O₂ on the (0001) surface of cobalt
functional: r²SCAN+rVV10//rev-vdW-DF2
remark: the same calculation in rev-vdW-DF2 missed its lab check on binding energies; its magnetic state may differ from rev-vdW-DF2's; some starts fell apart, so it may be short-lived
harmonic ΔG_ads at 200 °C, 10 Pa: 0.29 eV
harmonic ΔG_ads at 300 °C, 10 Pa: 0.52 eV
harmonic ΔG_ads at 400 °C, 10 Pa: 0.75 eV

oxygen vacancy near the a-Al₂O₃/a-In₃GaZn₂O₈ interface, 3.2 Å into the amorphous Al2O3 from interface 2, at a site bonded to 3 Al
functional: HISS
remark: one site in one model; one charge is only metastable; a nearby site is lower; a lower state of another sort isn't counted; not converged with the cell's size; a lower structure may be missing; the same calculation in HSE06 missed its lab check
defect level (+2/+1) above E_V of a-In₃GaZn₂O₈: 4.79 eV
defect level (+2/0) above E_V of a-In₃GaZn₂O₈: 4.08 eV

gas-phase reaction LaCp2Me → LaCp2 + Me
functional: CCSD(T)//PBE0-D3(BJ)
remark: not checked against measurements; a large T1 diagnostic
bond dissociation energy at 298 K (as an enthalpy): 267.5 kJ/mol

GaN, Fe_Ga–S_N center, charge +1, C3v symmetry, atom: the defect's S, with 3 Ga and 1 Fe as neighbours
functional: DFT-r2SCAN
on-site force constant along the stiffest axis (all other atoms fixed): 15.9 eV/Å²
on-site force constant along the intermediate principal axis (all other atoms fixed): 15.9 eV/Å²
smallest eigenvalue of the on-site force-constant matrix with all other atoms held fixed: 15.8 eV/Å²

W(110) (clean surface), HfCl4 adsorbed on a full inhibitor layer of tris(dimethylamino)(methyl)silane (bound by SiMe(NMe2)3 → SiC5H15N2* + C2H6N*; 1.3 per nm²), less one molecule per cell,, 1.48 nm² cell, gas at 10 Pa
functional: transition-state theory on rev-vdW-DF2//r²SCAN+rVV10
remark: not checked against measurements; with estimated vibrations
log10 of the equilibrium fractional coverage by the intact molecule at 250 °C, ignoring reactions: 0.0

wurtzite AlN with Sr on 4.17% of the cation sites and Ti on 4.17% of the cation sites, stress-free, one quasi-random Al44Sr2Ti2N48 cell, single domain
functional: DFT-PBEsol
remark: not checked against measurements
e33 piezoelectric coefficient: 1.70 C/m2
e31 piezoelectric coefficient: -0.56 C/m2
e15 piezoelectric coefficient: -0.36 C/m2
piezoelectric modulus e31,f of a laterally clamped film: -1.18 C/m2

gaseous SiCl3(NH2), name: aminotrichlorosilane
functional: ωB97M-V without VV10//ωB97X-D3(BJ)
electric dipole moment: 2.32 D

a-Ga-Zn-O (cation ratio Ga:Zn = 1:1), Zn atom (neighbours O at 1.93, 1.98, 1.99 and 2.04 Å; nearest metal Zn at 3.17 Å; 2.86 Å from the defect) at interstitial H (charge 0; as H on metal; nearest metals Zn at 1.7 Å, Zn at 2.4 Å, Ga at 2.6 Å, Zn at 2.9 Å and Ga at 3.0 Å)
functional: HSE06 on r²SCAN geometries
remark: a learned potential made the glass; this form is never the stable one in HSE06
site-projected s spin magnetisation (PAW sphere): -0.001 electrons
p-orbital spin population in the atom's PAW sphere: -0.001 electrons
on-site d spin population (PAW sphere): 0.000 electrons

an extra Ru atom in amorphous Nb2O5, charge 0, mean over cells' lowest sites
functional: PBEsol on r²SCAN geometries
remark: not checked against measurements; a learned potential made the glass; the glass settled further in some cells; this method may prefer other sites
solution energy referenced to bulk Ru: 1.93 eV
E_sol (ref. free Ru atom): -5.83 eV

hydroxylated (101) surface of α-cristobalite SiO₂, 4.9 OH nm⁻², all single silanols, reaction O-H* + Ni(acac)2 → O-Ni(acac)* + Hacac (first ligand exchange), 1.63 nm² cell
functional: ωB97M-V//r²SCAN+rVV10
remark: not checked against measurements
adsorption energy prior to reaction, negative for binding: -1.43 eV
reaction energy ΔE, separated reactants → separated products: -0.18 eV
reaction energy to the adsorbed product state, referenced to the separated reactants, before desorption: -0.73 eV
E_des (product): 0.54 eV

CO adsorption complex on clean Ir(111), coverage 0.98 per nm², intact
functional: r²SCAN+rVV10
Bader charge on the adsorbate (net, positive for electron loss): -0.11 e
adsorbate-induced work function change: 0.06 eV

Si(100)-(2×1), with one H on each dimer atom, after replacing 5.1 H per nm² by I, 1.18 nm² cell
functional: rev-vdW-DF2//r²SCAN+rVV10
remark: r2SCAN+rVV10 missed its lab check on level shifts
vacuum level shift relative to the unmodified surface, referenced to the electrostatic potential deep in the slab: 0.46 eV

amorphous 1:1:2 indium-gallium-zinc oxide, Zn atom (bonded to 4 O; 3.64 Å from the defect) at an O vacancy holding one H (charge +1; as H on metal; the missing O was bonded to 2 Ga and 1 Zn; nearest metals Ga at 1.7 Å, Ga at 1.9 Å, Zn at 2.0 Å, In at 3.2 Å and Zn at 3.4 Å)
functional: LAK on r²SCAN geometries
remark: such values missed their lab check; a learned potential made the glass
⁶⁷Zn quadrupolar coupling constant C_Q: 12.6 MHz

scission of surface-bound CH₃NH into surface-bound CH₃ and NH on the Hf/N termination of HfN(100)
functional: rev-vdW-DF2
remark: not checked against measurements; the program warned about an electronic state
energy change of the surface reaction, each species adsorbed on its own: 0.01 eV

additional zinc atom in the amorphous LaAlO₃ matrix, charge 0, mean over cells' lowest sites
functional: r²SCAN+rVV10 on r²SCAN geometries
remark: not checked against measurements; a learned potential made the glass
solution energy referenced to bulk Zn: 1.42 eV
E_sol (ref. free Zn atom): -0.26 eV

amorphous In-Ga-Zn oxide (In:Ga:Zn = 1:1:4), In atom (bonded to 6 O; 3.92 Å from the defect) at an O vacancy holding one H (charge -1; as H on metal; the missing O was bonded to 1 In and 3 Zn; nearest metals Zn at 1.6 Å, Zn at 1.8 Å, In at 2.0 Å, Zn at 2.1 Å and Zn at 3.5 Å)
functional: HSE06 on r²SCAN geometries
remark: such values missed their lab check, which had only other elements; a learned potential made the glass; it may ionize in a larger cell; metals trap two of the electrons, and in HSE06 such forms are almost never as stable as charge +1
C_Q(¹¹⁵In): 96 MHz

Fe in Im-3m, interstitial H at the 1/2⟨111⟩ edge dislocation, Burgers vector 1/2⟨111⟩, line along ⟨112⟩, glide plane (110), one defect per 7.0 Å of line
functional: r²SCAN on RPBE geometries
remark: this method missed its lab check; functionals differ widely in iron
defect–dislocation binding energy, positive for attraction: 0.24 eV

amorphous In-Zn oxide (In:Zn = 1:3), In atom (bonded to 6 O; 3.59 Å from the defect) at an O vacancy holding two H (charge +2; as one H on metal and a hydroxyl; the missing O was bonded to 2 In and 2 Zn; nearest metals Zn at 1.8 Å, Zn at 2.3 Å, In at 2.5 Å, In at 2.6 Å and Zn at 2.8 Å)
functional: HSE06 on r²SCAN geometries
remark: such values missed their lab check, which had only other elements; a learned potential made the glass
C_Q(¹¹⁵In): -330 MHz

disordered RuO2 layer on Ru(0001), with 3.8 OH per nm² (a model of ruthenium's native oxide) versus amorphous SiO2 with 4.1 OH per nm², initial uptake of RuO4 with no inhibitor, precursor at 10 Pa
functional: transition-state theory on optB88-vdW//r²SCAN+rVV10 (no better than guessing on published processes)
remark: r2SCAN+rVV10 missed its lab check on sticking probabilities; first steps on ideal surfaces, not a film's selectivity; one patch of a glass that a learned potential made; the limits are for a further step that takes 1 s or no time; the slab has a lower form; this approach missed its lab check on selectivity; uptake on oxidised Ru may be too high
lower limit of log10 of the uptake rate on oxidized Ru over that on SiO₂ at 150 °C: 10.1
lower limit of log10 of the uptake rate on oxidized Ru over that on SiO₂ at 250 °C: 9.0
lower limit of log10 of the uptake rate on oxidized Ru over that on SiO₂ at 350 °C: 6.9
upper bound on log10(r_ox-Ru/r_SiO₂) at 150 °C: 22.2
upper bound on log10(r_ox-Ru/r_SiO₂) at 250 °C: 21.1
upper bound on log10(r_ox-Ru/r_SiO₂) at 350 °C: 20.3

gas-phase dissociative ionization e⁻ + SnCl3(OSiMe3) → SnCl3 + OSiMe3⁺ (rearranged) + 2 e⁻
functional: r²SCAN-D4//ωB97X-D3(BJ)
remark: not checked against measurements
thermochemical reaction threshold ΔE(0 K): 9.76 eV

gaseous AlCl2(SH), name: dichloro(sulfanyl)aluminium
functional: ωB97X-D3(BJ)
energy of zero-point vibrations: 0.360 eV
lowest harmonic vibrational frequency: 128 1/cm
maximum harmonic vibrational wavenumber: 2746 1/cm

the reaction MoO2Cl2(g) + H2O(g) → Mo(s) + 3/2 O2(g) + 2 HCl(g)
functional: optB88-vdW//rev-vdW-DF2
remark: this method missed its lab check, putting depositions too far uphill
electronic contribution to the reaction energy: 8.00 eV
free energy change of the reaction at 200 °C, 1 bar of each gas: 6.90 eV
free energy change of the reaction at 300 °C, 1 bar of each gas: 6.72 eV
free energy change of the reaction at 400 °C, 1 bar of each gas: 6.53 eV

amorphous HfO₂ surface with 6.7 OH groups per nm² after bis(ethylcyclopentadienyl)ruthenium reacts with O-H* to form O-Ru(EtCp)* and release ethylcyclopentadiene, H2 adsorbed, 1.19 nm² cell, gas at 10 Pa
functional: transition-state theory on HSE06-D3(BJ)//r²SCAN+rVV10
remark: not checked against measurements; one patch of a glass that a learned potential made; the adsorbed molecule has a nearly broken bond; the reference surface relaxed to a lower form
log10 of the equilibrium fractional coverage by the intact molecule at 250 °C, ignoring reactions: -8.9

gas-phase reaction As(OiPr)3 → As(OiPr)2 + OiPr
functional: ωB97M-V//PBE0-D3(BJ)
remark: not checked against measurements
bond dissociation energy at 298 K (as an enthalpy): 329.6 kJ/mol
Gibbs energy change on reaction at 298 K and 1 bar: 271 kJ/mol
Gibbs energy change on reaction at 500 K and 1 bar: 229 kJ/mol
Gibbs energy change on reaction at 700 K and 1 bar: 187 kJ/mol

O-deficient orthorhombic Pca2_1 HfO₂ with uncompensated vacancies on 3.12% of the O sites, (001) film at 0% biaxial strain, Hf32O62 cell, uniform polarization reversal through the tetragonal structure
functional: DFT-PBEsol
remark: not checked against measurements
barrier height for polarization switching: 78.8 meV per formula unit
relative energy of the reversed state (initial state = 0, dopants not redistributed): 0.0 meV per formula unit
P_s along c (ΔP/2): 55.8 μC/cm²

gas-phase reaction Sn(NEt2)4 → Sn(NHEt)(NEt2)3 + C2H4
functional: transition-state theory on r²SCAN-D4//PBE0-D3(BJ)
remark: not checked against measurements
log10 k∞ (s⁻¹) at 200 °C: -14.1
log10 k∞ (s⁻¹) at 300 °C: -9.3
log10 k∞ (s⁻¹) at 400 °C: -5.9

amorphous form of In₂O₃, In atom (neighbours O at 2.05, 2.13, 2.16, 2.17 and 2.37 Å; H at 1.93 Å; nearest metal In at 3.03 Å; 1.93 Å from the defect) at interstitial H (charge -1; as H on metal; nearest metals In at 1.9 Å, In at 2.0 Å, In at 2.9 Å, In at 3.0 Å and In at 3.2 Å)
functional: DFT-r2SCAN
remark: such values missed their lab check, which had only other elements; a learned potential made the glass; usually not the lowest form at this charge
C_Q(¹¹⁵In): 250 MHz
electric-field-gradient (EFG) asymmetry η: 0.72

gas-phase reaction AlH2(SMe) → AlH2 + SMe
functional: a collision-limit estimate on ωB97M(2)//PBE0-D3(BJ)
remark: not checked against measurements
upper limit of log10 k∞ (k∞ in s⁻¹) at 200 °C: -24.4
upper limit of log10 k∞ (k∞ in s⁻¹) at 300 °C: -17.0
upper limit of log10 k∞ (k∞ in s⁻¹) at 400 °C: -11.9

isolated system of one neutral potassium atom and one neutral krypton atom, lowest electronic state found, relative to the separate atoms
functional: scalar-relativistic LDA
remark: not checked against measurements
two-body interaction energy at 0.6 Å separation: 725.9 eV
two-body interaction energy at 0.7 Å separation: 454.6 eV
two-body interaction energy at 0.8 Å separation: 300.1 eV
two-body interaction energy at 0.9 Å separation: 201.8 eV
two-body interaction energy at 1 Å separation: 136.1 eV
two-body interaction energy at 1.1 Å separation: 93.43 eV

loss of one N atom from adsorbed NHN to the Ru(101̄1) surface, leaving NH* and N*
functional: harmonic transition-state theory on RPBE//rev-vdW-DF2
200 °C forward rate constant, log10(k/s⁻¹): 8.4
300 °C forward rate constant, log10(k/s⁻¹): 9.3
400 °C forward rate constant, log10(k/s⁻¹): 9.9
log10 of the reverse rate constant in s⁻¹ at 300 °C, per site at unit coverages: -5.5

amorphous Si3N4 with 4.3 NH2 and 4.3 NH per nm², reaction [C2H2N3]* + MoCl5 → Cl* + [C2H2N3]MoCl4 at a full inhibitor layer of 1,2,4-triazole (bound by triazole + NH2* → C2H2N3* + NH3; 3.4 per nm²), less one molecule per cell,, 1.16 nm² cell, gas at 10 Pa
functional: transition-state theory on optB88-vdW//r²SCAN+rVV10
remark: not checked against measurements; its edge-sharing tetrahedra may be unusually reactive; one patch of a glass that a learned potential made; the slab has a lower form; with estimated vibrations
log10 of the net turnover frequency in s⁻¹ at 250 °C, neglecting competing reactions: -5.6
log10 of the net turnover frequency in s⁻¹ at 400 °C, neglecting competing reactions: -3.2
log10 of the net turnover frequency in s⁻¹ at 550 °C, neglecting competing reactions: -2.8

diamond-structure Ge (Fd-3m) in which Ga replaces 1.56% of the atoms (N_Ga = 6.8×10²⁰ cm⁻³), periodic array of neutral dopants, at the undoped r2SCAN lattice, no spin-orbit coupling, conduction band edge taken at L
functional: HSE06 on r²SCAN geometries
remark: not checked against measurements
Fermi level position below the valence band maximum of the undoped host at the same hole concentration with a jellium background: 0.326 eV